We ran DFT (r2SCAN) on plutonium vanadium oxide (PuV4O12) (Pbcn) and found that its theoretical energy gap is 1.64 eV.
We ran DFT (r2SCAN) on the (10-12) facet of scandium tantalum nitride (ScTaN2) (P63/mmc) and found that its specific surface energy is 2.51 J/m².